Calculated properties

[r2SCAN] Ta2S3 (P6322), Nb_{Ta} defect (site 1 of 3), 1 in 24: lattice constant a = 5.740 angstrom, unit cell dimension c = 12.57 angstrom, mean dopant–neighbour distance over the 6 closest atoms = 2.500 angstrom, per-atom volume change ΔV/V_0 = 0.098 %
[PBEsol] HfCoNi4 (F-43m): lattice constant a = 6.598 angstrom
[PBEsol] Fe5PtPd4 (P4/mmm): lattice constant a = 2.672 angstrom, unit cell dimension c = 18.56 angstrom
[r2SCAN] ordered HfSn0.5Ge0.5O4 (Pm), Ta_{Sn} defect, 1 in 4: lattice constant a = 4.698 angstrom, unit-cell edge length b = 3.154 angstrom, unit cell dimension c = 9.427 angstrom, mean dopant–neighbour distance over the 6 closest atoms = 2.031 angstrom, per-atom volume change ΔV/V_0 = 0.132 %
[r2SCAN] Sc4RhAg3 (P4/mmm): lattice constant a = 3.322 angstrom, unit cell dimension c = 13.80 angstrom, density ρ = 6.610 g/cc, avg. NN distance r_NN = 2.892 angstrom, average distance d_avg from Sc to the 14 nearest atoms = 3.108 angstrom
[r2SCAN] Ru2NiAl2 (I4mm): lattice constant a = 2.955 angstrom, unit cell dimension c = 14.64 angstrom
[r2SCAN+D3(BJ)] TaWS2Se2 (Pm), Br_{Se} defect (site 1 of 4), 1 in 8: lattice constant a = 5.732 angstrom, unit-cell edge length b = 3.310 angstrom, unit cell dimension c = 12.45 angstrom, mean dopant–neighbour distance over the 3 closest atoms = 2.597 angstrom, per-atom volume change ΔV/V_0 = -1.635 %
[r2SCAN+D3(BJ)] NbWMo2Te8 (Pm): lattice constant a = 6.421 angstrom, unit-cell edge length b = 3.523 angstrom, unit cell dimension c = 13.61 angstrom